DFT results

With DFT (LDA), we obtain for an ultrathin sheet of orthorhombic stannous sulfate [Pnma, no. 62] (2 ML) an ionization potential (IP) of 8.03 eV.
Calculations on triclinic Si₂AsP₃O₁₄ [P1, no. 1] with DFT (PBEsol) yield a density of 3.793 g/cm³, an average nearest-neighbor distance of 1.581 Å, a lattice constant a of 4.378 Å, a cell parameter along the b axis of 6.373 Å, a lattice parameter c of 7.246 Å and a mean P–neighbor distance (4 nearest neighbors) of 1.539 Å.
Calculations on a thin film exposing the (010) face of PdNiGeSi (thickness t ≈ 12 Å (ordered-cell indices)) with DFT (LDA) yield a density of states within about 0.2 eV of the Fermi energy of 0.539 states/eV per atom.
With MS2, we obtain for the (10-10) surface of NiAs-type VP [P63/mmc] (10.9 Å film) a workfunction of 4.81 eV.
Experimentally, GeSe (Pnma) has a formation enthalpy of -0.261 eV/atom (298.15 K, fluorine combustion calorimetry). With rev-vdW-DF2, we obtain for alpha-GeSe [Pnma] a ΔHf of -0.25 eV per atom.
Calculations on a neutral Al interstitial (Alᵢ) in trigonal Ga₃Al₃N₅P [P3m1, no. 156] (36-atom supercell, referenced to the pure elements) with DFT (LDA) yield a formation energy of 3.30 eV.
With GFN1-xTB (tight binding), we obtain for trigonal ordered Sn₀.₂₅Si₀.₇₅ [P3m1, no. 156] a highest zone-center phonon frequency of the computed cell of 448.0 cm⁻¹ and a mixing enthalpy (reference states: Si and Sn, both in space group P63/mmc) of 83.22 meV per atom.
With r2SCAN+rVV10, we obtain for rhombohedral B₂CS [R3m, no. 160] a theoretical widest DOS gap near the Fermi level EF of 1.164 eV and a theoretical electronic gap between occupied and empty levels of 1.164 eV.
Calculations on a thin film exposing the (11-20) face of ordered Mg₀.₅Zn₀.₅Se (with a thickness of about 10 Å) with HSE06@PBE yield a CBM depth below vacuum of 3.34 eV.
With DFT (PBE), we obtain for a neutral Mo vacancy in a sheet of MoW2S6 (36-atom cell) a CBM depth below vacuum of 5.26 eV.
With DFT (PBEsol), we obtain for a Ga-on-Ge substitution (GaGe) (next to 2 Ge and 2 Si) in monoclinic CGe₄Si₇ [Cm, no. 8] (doped with 8.33% gallium) a density of states within about 0.4 eV of the Fermi energy of 0.132 states/eV per atom.
With PBE+D3(BJ), we obtain for monoclinic NbMoS₄ [C2/m, no. 12] a ΔHf of -1.08 eV per atom.
Calculations on monoclinic Cu₂WS₂Se₂ [P2, no. 3] with DFT (LDA) (remark: doubtful) yield a conduction-band effective mass of 0.85 m_0.
With DFT (PBEsol), we obtain for the tetragonal BaMoS₄(001) surface [I4₁/a, no. 88] (slab thickness = 12.2 Å) a CBM depth below vacuum of 4.60 eV.
Calculations on the orthorhombic Cd₂ZnTe₃(100) surface [Imm2, no. 44] (slab thickness = 6.7 Å) with DFT (PBE) yield an ionization potential (IP) of 5.22 eV.
Measurements on Ge0.8Si0.2 (alloy, Fd-3m) find a band gap of 0.86 eV (single crystal). With DFT (PBE), we obtain for Ge4Si [I-4m2] a theoretical widest DOS gap near the Fermi level EF of 0.234 eV and a theoretical electronic gap between occupied and empty levels of 0.234 eV.
Calculations on Fe substituting for Cd in CdCr2S4 [I41/amd] (1 in 4) with DFT (LDA) (remark: doubtful: the moment doesn't fit the electron count, so bands are partly filled on this k-mesh) yield a total magnetic moment per cell of 23.69 μ_B and a maximum atom-resolved spin moment of 3.223 μ_B.
Calculations on the (100) surface of Ti2IrNiGe2 [Pmn21] (3.9 Å film) with DFT (r2SCAN) yield a surface energy γ of 1.94 J m⁻².
Calculations on Li4GeS4 [Cmcm] with rSCAN (remark: doubtful: it includes the strain energy of another functional's geometry) yield a ΔHf of -1.21 eV per atom.
With DFT (LDA), we obtain for an In-on-Al substitution (InAl) in cubic CuGaAl₄O₈ [F-43m, no. 216] (1 of 8 replaced) a lattice constant a of 8.112 Å, a ⟨d⟩ from the doped site to its 6 NNs of 2.124 Å and an atomic volume change ΔΩ/Ω0 of 3.732 %.
Calculations on the wurtzite boron phosphide(10-10) surface [P6₃mc, no. 186] (slab thickness = 11.0 Å) with hybrid DFT (HSE06) yield an ionization potential (IP) of 5.43 eV.
Calculations on a neutral Ru-on-Y antisite (RuY) in hexagonal YRu₃B₂ [P6/mmm, no. 191] (36-atom supercell, referenced to the pure elements) with MACE-MPA-0 (machine-learned potential) yield a formation energy of 3.46 eV.
With MACE-MPA-0 (machine-learned potential), we obtain for the tetragonal TiAu₂(110) surface [I4/mmm, no. 139] (slab thickness = 12.1 Å) a surface energy γ of 1.08 J m⁻².
With PBE+D3, we obtain for a neutral In-site vacancy (VIn) (site 3 of 4) in trigonal ordered InP₀.₇₅Sb₀.₂₅ [P3m1, no. 156] (32-atom supercell, referenced to the pure elements) (remark: doubtful: it includes the strain energy of another functional's geometry) a formation energy of 3.46 eV.
Calculations on hcp lead [P6₃/mmc, no. 194] with DFT (r2SCAN) yield a density of states within about 0.2 eV of the Fermi energy of 0.534 states/eV per atom and a Fermi-surface average of vF of 10.75 10⁵ m/s.
Calculations on the orthorhombic MnFe₂(010) surface [Cmmm, no. 65] (slab thickness = 4.0 Å) with DFT (PBE) (remark: doubtful) yield a workfunction of 4.82 eV.
Calculations on the rhombohedral Li₂HCl(10-10) surface [R-3m, no. 166] (slab thickness = 4.8 Å) with PBE+D3(BJ) yield a CBM depth below vacuum of 1.53 eV.
With PET-OMAD-S (machine-learned potential), we obtain for HfWCN [P3m1] a ΔHf of -0.73 eV per atom.
In the lab, LiNbO3 (R3c) shows an electron affinity of 1.5 eV. Calculations on the trigonal lithium niobate(11-20) surface (slab thickness = 7.8 Å) with HSE06@PBE yield a CBM depth below vacuum of 3.42 eV.
With DFT (PBEsol), we obtain for the tetragonal LiBeAs(100) surface [P4/nmm, no. 129] (slab thickness = 5.6 Å) a CBM depth below vacuum of 3.82 eV.
With DFT (PBEsol), we obtain for Ga2AlP3 [P3m1] a theoretical widest DOS gap near the Fermi level EF of 1.422 eV and a theoretical electronic gap between occupied and empty levels of 1.422 eV.
With SevenNet-l3i5+D3(BJ) (machine-learned potential), we obtain for a neutral O-site vacancy (VO) (site 7 of 7) in monoclinic La₂Ti₂SiO₉ [C2/m, no. 12] (28-atom supercell, referenced to the pure elements) a formation energy of 5.77 eV.